Simulation summary

When wolframite-type MoMgO4 is calculated with HSE06 hybrid DFT, the min. optical phonon freq. at Γ (imag. as negative) is 104.6 cm⁻¹.